Calculated properties

According to WC, Sn3Si2CGe4 (space group C2, no. 5) (remark: doubtful: it includes the strain energy of another functional's geometry) has a ΔE_mix vs. I-4 Si5CGe4 and I-4 Sn5CGe4 of 5.205 meV per atom.